Relaxed structures from a DFT study of these cases:
- an O vacancy with added N near the interface of orthorhombic HfO2(100) on amorphous SiO2
- an O vacancy near the interface of orthorhombic HfO2(100) on amorphous SiO2

They can include metastable forms and reference structures, such as a clean host or a free molecule. Learned potentials proposed many of the starting structures, and made any amorphous part.

A periodic cell (Hf50NO173Si37, charge +2, net moment 1 μB), relaxed in HSE06:
261
Lattice="11.2608 0 0 0.0512 11.2991 0 0 0 25.829" pbc="T T T"
O 9.633 7.96 0.01
O 11.166 10.212 0.026
O 6.713 1.062 0.148
O 2.861 5.992 0.174
O 4.931 7.63 0.221
O 9.265 1.9 0.313
O 0.318 6.741 0.337
O 7.229 8.828 0.27
O 4.852 4.12 0.448
O 2.441 10.898 0.375
Hf 2.405 1.816 0.92
Hf 1.075 4.924 0.91
Hf 9.068 4.101 0.95
Hf 3.537 9.262 1.053
Hf 11.242 8.562 1.176
Hf 6.797 10.668 1.25
Hf 4.613 5.861 1.279
Hf 10.426 0.591 1.422
Hf 5.883 2.771 1.36
Hf 8.188 7.367 1.401
O 4.218 1.582 1.791
O 8.751 10.689 1.761
O 10.859 3.696 1.855
O 6.544 6.171 1.891
O 1.842 8.42 1.901
O 7.671 3.313 2.433
O 2.016 3.385 2.425
O 5.314 10.055 2.414
O 0.936 1.084 2.453
O 8.85 5.58 2.587
O 4.145 7.883 2.647
O 9.882 7.896 2.553
O 6.469 1.006 2.728
O 3.24 5.565 2.683
O 10.994 10.177 2.677
O 0.726 6.112 2.966
O 7.472 8.622 3.003
O 9.771 1.605 3.122
O 5.296 3.959 3.061
O 3.01 10.679 3.054
Hf 4.588 0.501 3.59
Hf 0.262 2.824 3.592
Hf 7.021 5.081 3.637
Hf 2.404 7.286 3.593
Hf 9.228 9.65 3.693
Hf 7.925 1.795 4.009
Hf 3.416 4.04 4.002
Hf 10.265 6.267 4
Hf 5.62 8.551 3.956
Hf 1.254 10.824 3.976
O 3.479 1.946 4.486
O 10.305 4.209 4.535
O 5.798 6.494 4.497
O 1.25 8.74 4.527
O 8.066 11.044 4.55
O 0.511 1.276 5.043
O 9.527 8.065 5.046
O 5.038 10.312 5.043
O 7.28 3.542 5.064
O 2.734 5.796 5.124
O 1.665 3.528 5.219
O 8.428 5.794 5.206
O 6.151 1.286 5.314
O 3.918 8.046 5.262
O 10.661 10.332 5.266
O 4.646 4.24 5.731
O 0.157 6.5 5.747
O 6.913 8.79 5.698
O 9.13 2.006 5.78
O 2.433 11.03 5.753
Hf 0.058 8.586 6.244
Hf 2.284 1.78 6.258
Hf 9.075 4.059 6.261
Hf 4.543 6.308 6.252
Hf 6.821 10.841 6.256
Hf 10.329 0.614 6.606
Hf 5.833 2.86 6.63
Hf 1.357 5.103 6.633
Hf 8.078 7.383 6.56
Hf 3.624 9.628 6.604
O 6.386 6.203 7.119
O 4.106 1.719 7.205
O 10.892 3.951 7.197
O 1.881 8.537 7.18
O 8.628 10.794 7.197
O 0.829 1.127 7.637
O 9.84 7.926 7.632
O 7.601 3.423 7.705
O 3.131 5.64 7.697
O 5.385 10.206 7.692
O 8.748 5.652 7.818
O 10.985 10.159 7.834
O 6.496 1.147 7.948
O 1.987 3.372 7.912
O 4.237 7.943 7.866
O 7.477 8.521 8.336
O 5.237 3.939 8.42
O 0.76 6.233 8.366
O 3.061 10.752 8.405
O 9.74 1.738 8.467
Hf 9.171 9.672 8.84
Hf 4.699 0.645 8.913
Hf 0.196 2.866 8.918
Hf 6.911 5.189 8.863
Hf 2.456 7.406 8.866
Hf 10.168 6.364 9.155
Hf 1.216 10.742 9.162
Hf 7.887 1.928 9.291
Hf 3.411 4.04 9.308
Hf 5.653 8.673 9.253
O 5.693 6.61 9.692
O 1.199 8.715 9.762
O 10.304 4.316 9.858
O 3.496 1.948 9.958
O 8.245 11.223 9.995
O 0.536 1.185 10.184
O 9.556 8.087 10.193
O 2.71 5.818 10.254
O 7.293 3.686 10.378
O 8.372 5.904 10.351
O 10.633 10.294 10.367
O 5.056 10.446 10.367
O 6.129 1.462 10.537
O 1.608 3.505 10.603
O 3.837 8.194 10.556
O 6.962 8.967 10.909
O 4.638 4.305 11.026
O 11.275 6.567 11.098
O 2.253 10.84 11.107
O 9.04 2.162 11.236
Hf 4.441 6.395 11.411
Hf 2.22 1.551 11.501
Hf 9.016 4.253 11.498
Hf 11.248 8.636 11.489
Hf 6.749 10.991 11.539
Hf 10.135 0.518 11.576
Hf 8.1 7.483 11.708
Hf 1.237 5.214 11.836
Hf 5.927 3.067 12.036
O 6.348 6.31 12.154
Hf 3.657 9.674 12.182
O 10.843 3.957 12.499
N 1.842 8.465 12.48
O 0.363 1.487 12.64
O 8.494 10.863 12.671
O 3.631 0.836 12.824
O 3.001 5.835 12.797
O 9.606 8.366 12.757
O 8.785 5.823 12.932
O 6.223 1.284 13.037
O 10.822 10.408 12.986
O 4.638 7.757 13.094
O 5.425 10.358 13.087
O 1.953 3.24 13.241
O 7.468 3.834 13.172
Si 0.328 2.884 13.434
O 4.556 3.314 13.517
O 7.269 8.256 13.488
Si 9.397 9.79 13.537
Si 6.091 7.215 13.557
O 1.119 8.498 13.61
Si 4.957 0.518 13.75
O 0.857 5.757 13.811
Si 7.828 5.172 14.106
O 3.15 9.881 14.177
Si 2.344 6.026 14.331
Si 3.219 3.422 14.367
O 6.489 6.011 14.6
O 11.009 2.728 14.872
Si 2.208 8.867 14.931
O 9.054 9.701 15.083
O 2.985 4.801 15.152
O 2.713 7.351 15.166
O 4.911 0.722 15.357
O 2.893 2.235 15.411
O 8.724 4.981 15.42
O 0.338 0.344 15.924
Si 10.995 1.803 16.2
Si 4.155 1.81 16.338
O 9.498 7.381 16.265
O 1.48 9.357 16.262
O 5.002 3.198 16.482
Si 9.105 8.934 16.526
O 9.443 1.609 16.581
Si 9.399 5.808 16.653
O 10.788 5.064 17.029
Si 0.489 10.416 16.985
O 7.441 3.148 17.224
O 0.526 2.646 17.319
O 10.335 9.678 17.278
O 7.7 9.079 17.351
Si 5.989 3.651 17.689
O 3.732 1.348 17.827
Si 8.617 2.244 17.818
O 8.579 5.679 18.014
Si 11.029 3.854 18.1
O 6.052 5.222 18.089
O 1.018 11.057 18.372
O 9.649 3.182 18.645
O 7.961 1.058 18.677
Si 7.043 8.916 18.862
O 5.532 2.805 18.978
Si 7.302 5.847 18.957
O 5.434 9.062 19.16
Si 4.273 1.854 19.299
O 0.662 4.326 19.321
O 7.284 7.401 19.321
O 1.277 6.881 19.675
O 10.049 0.035 19.8
O 7.816 9.977 19.8
Si 8.461 0.127 19.896
Si 0.36 10.872 19.856
O 4.771 0.566 20.103
O 0.447 9.299 20.102
O 3.284 2.648 20.322
O 7.446 5.044 20.341
Si 1.169 5.419 20.36
O 3.037 8.752 20.369
Si 1.519 8.211 20.566
Si 4.647 8.782 20.577
O 2.641 5.079 20.889
O 1.026 0.392 21.041
O 5.084 4.307 21.185
O 8.1 0.852 21.272
O 5.123 7.424 21.323
Si 3.566 3.875 21.383
Si 6.591 4.596 21.635
Si 4.715 0.186 21.68
O 0.192 5.493 21.652
O 5.046 9.909 21.67
O 1.095 7.9 22.1
O 7.266 3.246 22.189
O 3.282 0.47 22.314
Si 7.296 1.654 22.384
Si 1.699 0.635 22.482
O 5.806 1.044 22.5
O 6.494 5.759 22.764
Si 0.452 6.588 22.818
Si 5.445 6.994 22.852
O 3.352 3.632 22.977
O 1.371 2.099 23.096
O 4.086 6.646 23.646
O 1.257 10.868 23.62
O 10.35 6.741 23.666
O 6.154 8.189 23.718
O 8.11 1.418 23.769
O 1.6 6.173 23.863
Si 2.488 2.812 24.073
Si 2.818 6.916 24.641
O 3.291 1.714 24.926
O 2.645 8.443 25.149
Si 10.131 6.414 25.248
Si 5.864 8.656 25.214
Si 1.148 11.052 25.205
Si 7.904 1.912 25.258
O 1.857 3.546 25.444
O 10.618 4.761 25.498
O 7.404 3.404 25.633
O 5.194 10.077 25.617
O 0.584 1.211 25.75
O 8.591 5.873 25.814

A periodic cell (Hf50NO173Si37, charge +2, net moment 1 μB), relaxed in HSE06:
261
Lattice="11.2608 0 0 0.0512 11.2991 0 0 0 25.829" pbc="T T T"
O 9.622 7.962 0.02
O 11.162 10.205 0.011
O 6.705 1.06 0.14
O 2.855 5.982 0.18
O 4.927 7.621 0.23
O 9.256 1.895 0.304
O 7.22 8.824 0.277
O 4.848 4.117 0.441
O 0.303 6.734 0.35
O 2.426 10.888 0.365
Hf 2.394 1.804 0.912
Hf 9.056 4.098 0.945
Hf 1.067 4.91 0.887
Hf 3.529 9.264 1.055
Hf 11.234 8.564 1.177
Hf 6.79 10.669 1.246
Hf 4.608 5.851 1.285
Hf 10.419 0.587 1.411
Hf 5.878 2.768 1.353
Hf 8.181 7.368 1.411
O 4.21 1.581 1.784
O 10.848 3.699 1.847
O 8.744 10.685 1.76
O 6.535 6.174 1.898
O 1.833 8.421 1.902
O 0.926 1.085 2.444
O 7.662 3.316 2.428
O 2.008 3.389 2.41
O 5.309 10.058 2.416
O 8.839 5.582 2.593
O 9.875 7.898 2.562
O 6.462 1.008 2.724
O 3.235 5.571 2.69
O 4.135 7.89 2.657
O 10.988 10.178 2.677
O 0.718 6.115 2.98
O 7.465 8.621 3.015
O 9.762 1.605 3.114
O 5.287 3.966 3.053
O 3 10.685 3.051
Hf 4.582 0.504 3.588
Hf 0.252 2.827 3.585
Hf 7.013 5.084 3.639
Hf 2.39 7.288 3.595
Hf 9.22 9.651 3.697
Hf 7.919 1.795 4.005
Hf 3.405 4.045 4
Hf 10.255 6.27 4.004
Hf 5.609 8.554 3.962
Hf 1.247 10.827 3.978
O 3.469 1.95 4.482
O 10.292 4.21 4.531
O 5.794 6.497 4.507
O 1.245 8.746 4.539
O 8.058 11.045 4.551
O 0.503 1.279 5.04
O 5.027 10.316 5.045
O 7.272 3.542 5.061
O 2.726 5.801 5.128
O 9.516 8.071 5.058
O 1.653 3.536 5.21
O 8.417 5.799 5.222
O 6.143 1.288 5.31
O 3.911 8.05 5.276
O 10.656 10.333 5.275
O 4.639 4.243 5.728
O 6.899 8.792 5.713
O 9.121 2.007 5.775
O 0.146 6.51 5.752
O 2.428 11.035 5.756
Hf 2.274 1.787 6.251
Hf 9.066 4.061 6.261
Hf 4.537 6.312 6.256
Hf 0.048 8.589 6.253
Hf 6.811 10.843 6.261
Hf 10.308 0.613 6.61
Hf 5.828 2.863 6.625
Hf 1.349 5.114 6.633
Hf 8.064 7.39 6.576
Hf 3.613 9.632 6.613
O 6.377 6.209 7.143
O 4.095 1.731 7.201
O 10.882 3.956 7.187
O 1.87 8.55 7.202
O 8.618 10.79 7.197
O 0.815 1.131 7.642
O 9.825 7.935 7.647
O 7.597 3.424 7.708
O 3.121 5.646 7.692
O 5.367 10.21 7.7
O 8.746 5.66 7.839
O 6.477 1.154 7.94
O 1.976 3.377 7.893
O 4.244 7.934 7.878
O 10.965 10.162 7.861
O 5.243 3.956 8.413
O 0.745 6.255 8.367
O 7.457 8.528 8.366
O 3.038 10.758 8.415
O 9.72 1.743 8.456
Hf 4.687 0.643 8.909
Hf 0.182 2.877 8.899
Hf 6.925 5.184 8.866
Hf 2.457 7.417 8.876
Hf 9.146 9.673 8.87
Hf 10.161 6.408 9.174
Hf 1.187 10.777 9.167
Hf 7.87 1.901 9.291
Hf 3.416 4.027 9.286
Hf 5.628 8.683 9.29
O 5.754 6.62 9.768
O 1.216 8.742 9.821
O 3.468 1.94 9.922
O 10.332 4.351 9.856
O 8.144 11.181 9.953
O 0.489 1.226 10.199
O 2.721 5.794 10.225
O 9.53 8.103 10.23
O 7.297 3.677 10.387
O 8.364 5.899 10.383
O 10.613 10.316 10.417
O 5.028 10.454 10.374
O 3.787 8.187 10.518
O 6.106 1.476 10.557
O 1.604 3.504 10.563
O 4.63 4.26 11.027
O 6.907 8.929 10.997
O 0.074 6.634 11.082
O 2.147 10.89 11.106
O 9.043 2.118 11.202
Hf 4.445 6.381 11.383
Hf 2.205 1.605 11.481
Hf 9.035 4.219 11.471
Hf 0.061 8.675 11.54
Hf 10.181 0.536 11.642
Hf 6.716 10.989 11.552
Hf 1.226 5.209 11.774
Hf 8.078 7.459 11.755
Hf 5.958 3.082 12.071
Hf 3.525 9.78 12.217
O 10.858 3.908 12.437
O 6.246 6.195 12.377
O 8.489 10.836 12.647
O 0.403 1.49 12.706
O 3.624 0.882 12.784
O 2.936 5.91 12.756
O 9.634 8.363 12.752
O 8.845 5.762 12.921
N 4.383 7.912 12.942
O 1.567 8.674 12.915
O 6.201 1.281 13.054
O 5.362 10.366 13.081
O 10.823 10.412 13.071
O 1.993 3.289 13.194
O 7.634 3.707 13.204
Si 0.374 2.926 13.441
Si 9.385 9.781 13.543
O 4.601 3.393 13.554
O 7.347 8.088 13.585
O 0.762 5.715 13.73
Si 4.917 0.529 13.757
Si 6.296 6.948 13.855
Si 8.094 4.989 14.165
O 4.826 7.627 14.181
O 3.101 10.038 14.193
Si 2.218 6.082 14.266
Si 3.233 3.515 14.358
Si 1.988 8.955 14.55
O 6.801 5.761 14.816
O 11.091 2.861 14.895
O 2.39 7.461 15.032
O 2.942 4.907 15.103
O 8.974 9.693 15.068
O 4.866 0.777 15.355
O 2.873 2.329 15.394
O 9.09 4.872 15.413
O 1.071 9.399 15.8
O 0.256 0.457 15.903
Si 10.979 1.922 16.207
Si 4.114 1.869 16.333
O 9.519 7.39 16.255
O 9.413 1.778 16.54
O 4.963 3.256 16.494
Si 9.053 8.929 16.509
Si 9.497 5.825 16.685
Si 0.377 10.432 16.834
O 7.406 3.221 17.242
O 10.881 5.19 17.234
O 7.64 9.029 17.319
O 10.223 9.752 17.265
O 0.516 2.697 17.367
Si 5.947 3.698 17.708
O 3.679 1.399 17.815
Si 8.602 2.334 17.821
O 8.509 5.686 17.925
O 5.996 5.263 18.135
Si 11.053 3.887 18.199
O 1.038 10.93 18.24
O 7.993 1.109 18.658
O 9.632 3.253 18.677
Si 7.296 5.866 18.948
Si 7.043 8.913 18.855
O 5.509 2.809 18.975
O 5.437 9.033 19.163
Si 4.245 1.864 19.29
O 7.331 7.413 19.35
O 0.703 4.24 19.447
O 10.101 0.047 19.722
O 1.284 6.836 19.696
O 7.834 10.011 19.735
Si 8.511 0.147 19.848
Si 0.401 10.826 19.753
O 4.731 0.55 20.061
O 0.445 9.259 20.051
O 3.281 2.655 20.338
O 7.464 5.043 20.32
Si 1.198 5.394 20.423
O 3.036 8.729 20.371
Si 1.516 8.189 20.556
Si 4.646 8.761 20.577
O 2.679 5.095 20.949
O 1.091 0.329 20.956
O 8.171 0.846 21.249
O 5.114 4.276 21.201
O 5.122 7.409 21.332
Si 3.591 3.867 21.406
Si 4.723 0.178 21.641
Si 6.624 4.587 21.625
O 5.061 9.902 21.649
O 0.203 5.484 21.697
O 1.079 7.91 22.095
O 7.321 3.241 22.163
O 3.302 0.455 22.308
Si 7.334 1.645 22.345
Si 1.71 0.606 22.425
O 5.837 1.046 22.421
O 6.518 5.751 22.755
Si 0.448 6.607 22.836
Si 5.455 6.974 22.857
O 1.38 2.076 23.04
O 3.372 3.61 22.995
O 1.252 10.865 23.589
O 4.1 6.62 23.658
O 10.344 6.762 23.678
O 6.154 8.175 23.725
O 8.102 1.402 23.757
O 1.599 6.192 23.876
Si 2.474 2.781 24.053
Si 2.83 6.911 24.648
O 3.267 1.685 24.918
Si 7.896 1.906 25.243
O 2.657 8.438 25.151
Si 5.857 8.646 25.219
Si 1.141 11.047 25.178
Si 10.12 6.417 25.255
O 1.84 3.53 25.419
O 10.605 4.759 25.485
O 7.399 3.4 25.621
O 5.187 10.07 25.618
O 0.573 1.203 25.732
O 8.582 5.874 25.821

A periodic cell (Hf50NO173Si37, charge +1), relaxed in HSE06:
261
Lattice="11.2608 0 0 0.0512 11.2991 0 0 0 25.829" pbc="T T T"
O 9.638 7.956 0.014
O 11.171 10.204 0.022
O 6.717 1.056 0.147
O 2.865 5.985 0.184
O 4.934 7.622 0.228
O 9.27 1.896 0.308
O 0.323 6.738 0.341
O 7.232 8.823 0.27
O 4.86 4.121 0.442
O 2.442 10.894 0.372
Hf 2.402 1.812 0.925
Hf 1.078 4.921 0.925
Hf 9.069 4.098 0.957
Hf 3.541 9.268 1.073
Hf 11.248 8.559 1.182
Hf 4.619 5.854 1.293
Hf 6.804 10.664 1.256
Hf 10.428 0.589 1.425
Hf 5.884 2.769 1.362
Hf 8.193 7.364 1.408
O 4.221 1.579 1.783
O 8.757 10.687 1.757
O 10.86 3.688 1.854
O 6.551 6.171 1.893
O 1.846 8.414 1.902
O 0.941 1.08 2.449
O 7.674 3.308 2.432
O 2.017 3.383 2.42
O 5.314 10.046 2.409
O 8.854 5.578 2.586
O 9.887 7.891 2.556
O 6.468 1 2.728
O 3.239 5.559 2.688
O 4.147 7.876 2.65
O 10.997 10.175 2.677
O 0.729 6.103 2.964
O 7.477 8.627 2.997
O 3.012 10.672 3.038
O 9.774 1.601 3.118
O 5.298 3.965 3.051
Hf 4.59 0.496 3.594
Hf 0.264 2.821 3.601
Hf 7.029 5.079 3.645
Hf 2.409 7.282 3.605
Hf 9.236 9.645 3.704
Hf 7.928 1.79 4.017
Hf 3.421 4.038 4.012
Hf 10.27 6.262 4.01
Hf 5.627 8.546 3.962
Hf 1.258 10.821 3.981
O 3.482 1.945 4.473
O 10.307 4.205 4.53
O 5.804 6.49 4.493
O 1.251 8.738 4.522
O 8.074 11.04 4.545
O 0.514 1.273 5.037
O 9.532 8.062 5.048
O 5.043 10.307 5.031
O 7.282 3.539 5.061
O 2.738 5.792 5.128
O 1.67 3.525 5.215
O 8.435 5.792 5.206
O 6.164 1.279 5.314
O 3.923 8.041 5.255
O 10.671 10.329 5.273
O 4.654 4.236 5.726
O 0.164 6.499 5.745
O 6.92 8.785 5.69
O 2.443 11.03 5.737
O 9.135 2.003 5.774
Hf 2.284 1.778 6.265
Hf 9.077 4.057 6.273
Hf 4.549 6.307 6.262
Hf 0.063 8.585 6.258
Hf 6.831 10.835 6.267
Hf 10.325 0.612 6.624
Hf 5.837 2.853 6.64
Hf 1.361 5.1 6.645
Hf 8.087 7.384 6.575
Hf 3.625 9.627 6.604
O 6.394 6.202 7.117
O 4.112 1.71 7.181
O 10.899 3.945 7.182
O 1.889 8.524 7.168
O 8.637 10.785 7.197
O 0.831 1.127 7.631
O 9.854 7.923 7.632
O 7.608 3.414 7.705
O 3.14 5.633 7.699
O 5.384 10.198 7.664
O 8.75 5.652 7.816
O 4.246 7.933 7.848
O 1.991 3.371 7.905
O 10.988 10.164 7.855
O 6.498 1.143 7.954
O 7.493 8.526 8.327
O 5.242 3.931 8.412
O 0.768 6.224 8.37
O 3.055 10.748 8.388
O 9.738 1.733 8.457
Hf 4.698 0.638 8.913
Hf 0.198 2.867 8.925
Hf 6.92 5.178 8.874
Hf 2.47 7.405 8.871
Hf 9.191 9.676 8.88
Hf 10.171 6.372 9.167
Hf 5.667 8.658 9.243
Hf 1.218 10.746 9.192
Hf 7.893 1.917 9.316
Hf 3.415 4.038 9.317
O 5.699 6.588 9.686
O 10.277 4.297 9.825
O 1.22 8.716 9.752
O 3.489 1.956 9.92
O 8.244 11.216 9.994
O 0.529 1.2 10.18
O 9.557 8.096 10.19
O 2.726 5.824 10.264
O 5.078 10.424 10.298
O 7.298 3.68 10.386
O 8.374 5.905 10.35
O 10.67 10.286 10.428
O 3.854 8.162 10.513
O 6.121 1.451 10.552
O 1.614 3.536 10.598
O 6.958 8.948 10.903
O 4.65 4.28 11.024
O 11.206 6.53 11.088
O 2.287 10.88 11.096
O 9.053 2.165 11.24
Hf 4.452 6.378 11.427
Hf 2.226 1.594 11.499
Hf 9.037 4.257 11.495
Hf 6.706 10.966 11.546
Hf 10.145 0.514 11.617
Hf 0.085 8.588 11.566
Hf 8.134 7.497 11.709
Hf 1.28 5.285 11.859
Hf 5.932 3.063 12.074
Hf 3.531 9.561 12.148
O 6.371 6.306 12.15
N 1.907 8.195 12.375
O 10.868 3.995 12.485
O 0.386 1.531 12.629
O 8.454 10.858 12.655
O 3.115 5.7 12.845
O 9.615 8.415 12.759
O 3.614 1.036 12.85
O 8.806 5.838 12.936
O 5.293 10.382 13.031
O 6.214 1.267 13.059
O 4.652 7.741 13.093
O 10.779 10.52 13.107
O 1.977 3.283 13.245
O 7.498 3.837 13.18
Si 0.357 2.929 13.424
Si 6.108 7.217 13.546
O 7.269 8.277 13.475
O 0.983 8.409 13.54
O 4.623 3.39 13.583
Si 9.37 9.822 13.551
Si 4.898 0.539 13.729
O 0.913 5.753 13.811
Si 7.85 5.181 14.103
O 2.97 9.913 14.066
Si 2.401 6.045 14.325
Si 3.244 3.477 14.375
O 6.52 6.028 14.603
Si 2.033 8.847 14.781
O 11.024 2.765 14.86
O 2.712 7.406 15.113
O 8.979 9.713 15.091
O 2.992 4.83 15.21
O 4.863 0.703 15.349
O 2.893 2.28 15.413
O 8.743 4.991 15.424
O 0.329 0.375 15.925
Si 11 1.838 16.182
O 1.343 9.327 16.153
Si 4.139 1.811 16.328
O 9.483 7.402 16.284
O 5.015 3.181 16.493
Si 9.063 8.953 16.526
O 9.445 1.655 16.566
Si 9.394 5.828 16.66
Si 0.447 10.412 16.943
O 10.784 5.095 17.058
O 7.446 3.171 17.249
O 0.527 2.67 17.315
O 10.271 9.727 17.282
O 7.658 9.075 17.357
Si 5.984 3.648 17.701
O 3.718 1.354 17.825
Si 8.627 2.261 17.818
O 8.56 5.691 18.014
Si 11.033 3.869 18.106
O 6.033 5.219 18.109
O 1.015 11.009 18.344
O 7.98 1.061 18.666
O 9.658 3.192 18.659
Si 7.027 8.918 18.871
O 5.531 2.795 18.99
Si 7.289 5.851 18.962
O 5.421 9.066 19.178
Si 4.264 1.849 19.293
O 0.671 4.324 19.332
O 7.268 7.404 19.339
O 1.282 6.879 19.687
O 10.058 0.037 19.804
O 7.813 9.983 19.798
Si 0.367 10.858 19.834
Si 8.469 0.129 19.888
O 4.754 0.557 20.099
O 0.433 9.289 20.111
O 3.282 2.646 20.325
O 7.445 5.046 20.346
Si 1.178 5.417 20.369
O 3.028 8.76 20.389
Si 1.513 8.211 20.577
Si 4.638 8.785 20.594
O 2.652 5.08 20.893
O 1.045 0.377 21.02
O 5.088 4.294 21.198
O 8.104 0.858 21.263
O 5.112 7.425 21.336
Si 3.567 3.868 21.388
Si 6.594 4.595 21.64
Si 4.711 0.19 21.678
O 0.203 5.487 21.662
O 5.045 9.913 21.683
O 1.089 7.899 22.11
O 7.28 3.249 22.193
O 3.283 0.475 22.318
Si 7.301 1.656 22.381
Si 1.696 0.63 22.472
O 5.808 1.053 22.486
O 6.497 5.76 22.767
Si 0.456 6.583 22.83
Si 5.443 6.99 22.863
O 3.343 3.626 22.979
O 1.363 2.095 23.085
O 1.254 10.867 23.613
O 4.089 6.635 23.657
O 10.352 6.734 23.672
O 6.152 8.187 23.724
O 8.108 1.411 23.766
O 1.607 6.171 23.87
Si 2.476 2.805 24.074
Si 2.823 6.913 24.656
O 3.28 1.705 24.921
O 2.652 8.44 25.154
Si 5.863 8.651 25.224
Si 1.15 11.047 25.202
Si 7.907 1.907 25.258
Si 10.135 6.41 25.257
O 1.852 3.542 25.444
O 10.621 4.759 25.504
O 7.408 3.4 25.63
O 5.195 10.074 25.62
O 0.583 1.206 25.744
O 8.594 5.869 25.816
